DFT results

AuCuIn8 (010) in C222, 18.3 Å thin film
functional: AM05
remark: doubtful
N(E) within ~0.2 eV of EF: 0.400 states/eV per atom

WMo in Cmmm
functional: optB86b-vdW
N(E) within ~0.2 eV of EF: 0.543 states/eV per atom
mean Fermi velocity ⟨vF⟩: 7.805 10⁵ m/s

Zr2CO in P4/mmm
functional: LDA (VWN)
N(E) within ~0.2 eV of EF: 0.359 states/eV per atom
mean Fermi velocity ⟨vF⟩: 7.503 10⁵ m/s

B27 TiSi (010), 3.6 Å thin film
functional: r²SCAN
N(E) within ~0.2 eV of EF: 0.620 states/eV per atom

rutile VO2 (100), 6.8 Å thin film
functional: GGA-PBEsol
N(E) within ~0.2 eV of EF: 0.429 states/eV per atom
DOS spin polarization near EF: 77.01 %
largest single-site spin moment (m_max): 1.057 μ_B

CdSnSb2 (11-20) in P3m1, 6.9 Å thin film
functional: GGA-PBEsol
N(E) within ~0.2 eV of EF: 0.670 states/eV per atom

TaNbC2 in P4/mmm
functional: GGA-PBE
N(E) within ~0.2 eV of EF: 0.333 states/eV per atom
mean Fermi velocity ⟨vF⟩: 8.624 10⁵ m/s

CuAl2-type FeGe2 (101), 9.4 Å thin film
functional: GGA-PBEsol
remark: not the ground state
N(E) within ~0.2 eV of EF: 0.588 states/eV per atom
DOS spin polarization near EF: -29.92 %
largest single-site spin moment (m_max): 1.567 μ_B

TiSnSSe3 in Pm, sheet, 2 layers
functional: PBE+D3(BJ)
N(E) within ~0.2 eV of EF: 0.218 states/eV per atom

Cu3Sn (100) in Pmmn, 4.3 Å thin film
functional: GGA-PBE
N(E) within ~0.2 eV of EF: 0.441 states/eV per atom

Pt2GeSi in Pmc21, (010) surface, 6.1 Å film
functional: GGA-PBEsol
N(E) within ~0.2 eV of EF: 0.535 states/eV per atom

HfNbO4 (010) in Pmmn, 3.6 Å thin film
functional: r²SCAN
N(E) within ~0.2 eV of EF: 0.186 states/eV per atom

CuO in P4_2/mmc
functional: optB86b-vdW
N(E) within ~0.2 eV of EF: 0.560 states/eV per atom
mean Fermi velocity ⟨vF⟩: 2.945 10⁵ m/s

Mo (111) in Im-3m, 4.5 Å thin film
functional: GGA-PBEsol
remark: doubtful
N(E) within ~0.2 eV of EF: 0.648 states/eV per atom

Zn, (0001) slab, ~7 Å thick, outermost Zn replaced by Hg
functional: MS2
remark: doubtful
N(E) within ~0.2 eV of EF: 0.227 states/eV per atom

NiCuAl2 (110) in P4/mmm, 8.3 Å thin film
functional: GGA-PBE
N(E) within ~0.2 eV of EF: 0.378 states/eV per atom

TaMo, (010) slab, approximately 9 Å thick, {110} in cubic notation, with tungsten replacing the outermost tantalum
functional: GGA-PBEsol
N(E) within ~0.2 eV of EF: 0.763 states/eV per atom

Sn2Si2Ge3C (010) in Cm, 3.9 Å thin film
functional: GGA-PBEsol
remark: doubtful
N(E) within ~0.2 eV of EF: 0.449 states/eV per atom

Si2CGe (11-20) in P3m1, 5.2 Å thin film
functional: GGA-PBEsol
N(E) within ~0.2 eV of EF: 0.265 states/eV per atom

Pb, (001) slab, ≈7-Å-thick layer
functional: revPBE
N(E) within ~0.2 eV of EF: 0.811 states/eV per atom

orthorhombic PdGe (001), 6.3 Å thin film
functional: DFT-LDA
N(E) within ~0.2 eV of EF: 0.520 states/eV per atom

Li2BaGa2 in I4/mmm
functional: rSCAN
N(E) within ~0.2 eV of EF: 0.344 states/eV per atom

AlB2-type ZrB2 (11-20), 7.9 Å thin film
functional: GGA-PBEsol
N(E) within ~0.2 eV of EF: 0.436 states/eV per atom

WGeSi in Cmcm
functional: WC
N(E) within ~0.2 eV of EF: 0.160 states/eV per atom

PtAuSn8 in C222, (010) surface, 5.9 Å film
functional: GGA-PBE
remark: doubtful
N(E) within ~0.2 eV of EF: 0.198 states/eV per atom

WGe2 in I4/mmm, (100) surface, 5.0 Å film
functional: r2SCAN+rVV10
N(E) within ~0.2 eV of EF: 0.476 states/eV per atom

AlCu in P-6m2
functional: vdW-DF-cx
N(E) within ~0.2 eV of EF: 0.229 states/eV per atom
mean Fermi velocity ⟨vF⟩: 8.588 10⁵ m/s

AgAl4 (10-11) in R-3m, 5.0 Å thin film
functional: GGA-PBEsol
remark: doubtful
N(E) within ~0.2 eV of EF: 0.464 states/eV per atom

L12 Ni3Fe in Pm-3m, (111) surface, 8.1 Å film
functional: GGA-PBEsol
N(E) within ~0.2 eV of EF: 0.832 states/eV per atom
largest single-site spin moment (m_max): 2.888 μ_B

PtCuAl4 (101) in P4/mmm, 10.1 Å thin film
functional: GGA-PBEsol
N(E) within ~0.2 eV of EF: 0.399 states/eV per atom

fluorite-type TiH2 (110), 4.6 Å thin film
functional: AM05
N(E) within ~0.2 eV of EF: 0.562 states/eV per atom

rock-salt TiN in Fm-3m
functional: WC
N(E) within ~0.2 eV of EF: 0.416 states/eV per atom
mean Fermi velocity ⟨vF⟩: 7.157 10⁵ m/s